First-principles data

Formula & Space group & Method & Remark & E$_f$ [eV per atom] \\
\hline
magnesium iron tantalum oxide MgFe$_2$TaO$_6$ & R3, #146 & GGA-PBEsol & not the ground state & -2.03 \\